First-principles data

Compound; Space group; System; Method; Remark; Result
AuPO4; I-4; -; r2SCAN; -; "calculated density 6.489 g/cm³; average nearest-neighbor distance ⟨dNN⟩ 1.619 Å; a-axis lattice constant 5.919 Å; average of the 4 shortest interatomic distances from the P site 1.543 Å"
BaSrAuAs; F-43m, cubic; -; DD-r²SCANH; -; calculated bandgap 0.94 eV
cadmium stannate; Pbam, orthorhombic; -; HSE06; -; distance from tin to the furthest atom in its first coordination sphere 2.099 Å
Na2YKI5Br; P1, triclinic; -; r2SCAN; -; conduction-band effective mass 2.40 m_0
HfHgCu4; F-43m, cubic; -; MACE-MPA-0 (machine-learned potential); -; volume 14.4 Å³ per atom
In2AlGaSe4; C2, monoclinic; -; PET-MAD-S 1.6 (machine-learned potential); without LO-TO splitting; highest-frequency Γ mode without LO–TO splitting 386 cm^-1
Be2RuH6; Fm-3m; -; BLYP; -; heat of formation 0.22 eV atom⁻¹
HgCu4; I4/m, tetragonal; -2% uniaxial strain along [110]; r²SCAN+SOC; -; mean density of states in a window of roughly ±0.2 eV centred on EF 0.275 states/eV per atom